First-principles data

Crystal & Case & Functional & Average oxygen–copper distance for the bonds that attach the adsorbate to the surface [Å] & Average total Bader charge of the largest chemisorbed fragment of a molecule [e] & Dipole moment change per cell with respect to the uninhibited surface (positive end outward = positive) [e Å] \\
\hline
bare Cu(111) surface & inhibitor layer of phenylphosphonic acid (bound by PhPO3H2 → PC6H6O3* + ½ H2), 0.7 molecules per nm² in a 1.48 nm² surface cell & r2SCAN+rVV10 & 1.99 & -0.67 & 0.50 \\